Simulation summary

Ba$_2$LaNbS$_6$ [C2/m] by PBE => density 4.227 g/cm³, mean distance to the nearest neighbour 2.644 Å, lattice constant a 12.43 Å, lattice constant b 7.225 Å, lattice constant c 7.418 Å, β of the conventional cell 124.5 °
ordered Hf$_{0.25}$Zr$_{0.75}$Se$_2$ [Cmmm] by r2SCAN => density 6.368 g/cm³, mean distance to the nearest neighbour 2.800 Å, lattice constant a 9.716 Å, lattice constant b 13.20 Å, lattice constant c 4.408 Å, mean distance from the Se site to its 4 nearest neighbours 2.847 Å